Simulation summary

## one Mo adatom on 0.25 ML I/Ru(0001)
RPBE results
remark: not checked against measurements; the added element's arrangement is assumed
lowest hopping diffusion barrier: 0.518 eV

## a single Au adatom on monolayer MoSe2
r2SCAN+rVV10 results
remark: this method missed its lab check on barriers
lowest hopping diffusion barrier: 0.031 eV

## Ta_1 on Pd(111)
RPBE results
remark: the same calculation in r2SCAN+rVV10 missed its lab check on barriers; the program warned about an electronic state; the slab's magnetism may be an artefact
lowest hopping diffusion barrier: 0.096 eV

## single adsorbed aluminum atom on (110)-oriented molybdenum strained 3% in biaxial tension
r2SCAN+rVV10 results
remark: not checked against measurements
lowest hopping diffusion barrier: 0.500 eV

## Si_1 on W(211)
DFT-PBEsol results
remark: the same calculation in r2SCAN+rVV10 missed its lab check on barriers
lowest hopping diffusion barrier: 0.600 eV
second-lowest directional hopping barrier for surface diffusion: 1.863 eV
energy barrier for the exchange mechanism with a surface atom: 2.303 eV

## a single W adatom on Ti(0001)
RPBE results
remark: the same calculation in r2SCAN+rVV10 missed its lab check on barriers; functionals disagree on its spin
lowest hopping diffusion barrier: 0.155 eV
energy barrier for the exchange mechanism with a surface atom: 1.006 eV

## Mn adatom on monolayer WSe2, biaxial tensile strain ε = 3%, single-adatom limit
HSE06//r2SCAN+rVV10 results
remark: the same calculation in r2SCAN+rVV10 missed its lab check on barriers
lowest hopping diffusion barrier: 0.243 eV

## isolated W adatom on Ta(110) with 25% Ni in the top layer
r2SCAN+rVV10 results
remark: not checked against measurements; the adatom is metastable, as it's lower once it enters or rearranges the surface; it may sink or react before it hops; the slab's magnetism may be an artefact; the added element's arrangement is assumed
lowest hopping diffusion barrier: 1.916 eV
energy barrier for the exchange mechanism with a surface atom: 0.071 eV

## one tin atom adsorbed on a 1T-phase ZrS2 monolayer
DFT-PBEsol results
remark: the same calculation in r2SCAN+rVV10 missed its lab check on barriers
lowest hopping diffusion barrier: 0.459 eV

## isolated Re adatom on the bare AlN(10-10) surface
r2SCAN+rVV10 results
remark: this method missed its lab check on barriers; assumes that the spin changes freely along the path; functionals disagree on its spin
lowest hopping diffusion barrier: 0.249 eV
second-lowest directional hopping barrier for surface diffusion: 1.441 eV

## single adsorbed gold atom on (0001)-oriented cobalt strained 3% in biaxial tension
r2SCAN+rVV10 results
remark: not checked against measurements
lowest hopping diffusion barrier: 0.114 eV

## a single V adatom on Ir(111)
RPBE results
remark: the same calculation in r2SCAN+rVV10 missed its lab check on barriers
lowest hopping diffusion barrier: 0.491 eV

## Pd_1 on Rh(110)
RPBE results
remark: the same calculation in r2SCAN+rVV10 missed its lab check on barriers
lowest hopping diffusion barrier: 0.506 eV
second-lowest directional hopping barrier for surface diffusion: 1.084 eV
energy barrier for the exchange mechanism with a surface atom: 0.967 eV

## Zn_1 on Cu(110)
RPBE results
remark: the same calculation in r2SCAN+rVV10 missed its lab check on barriers
lowest hopping diffusion barrier: 0.210 eV
second-lowest directional hopping barrier for surface diffusion: 0.478 eV
energy barrier for the exchange mechanism with a surface atom: 0.255 eV

## a single Bi adatom on bare α-Al2O3(0001)
r2SCAN+rVV10 results
remark: this method missed its lab check on barriers
lowest hopping diffusion barrier: 0.431 eV

## single adsorbed molybdenum atom on (111)-oriented platinum strained 1.5% in biaxial tension
RPBE results
remark: not checked against measurements
lowest hopping diffusion barrier: 0.515 eV
energy barrier for the exchange mechanism with a surface atom: 0.665 eV